Simulation summary

| crystal | space group | method | largest local d moment surviving at long times in the paramagnet [μ_B] | maximum short-time (τ = 0) d-shell moment [μ_B] |
|---|---|---|---|---|
| Al4NbY | No. 216 | PBEsol+DMFT | 0.103 | 1.759 |